1. CoRhPtAl₄ (C2/m): optB88-vdW (remark: doubtful: it includes the strain energy of another functional's geometry) ΔH_mix relative to Co₂PtAl₄ (R-3m) and Rh₂PtAl₄ (R-3m) 5.997 meV per atom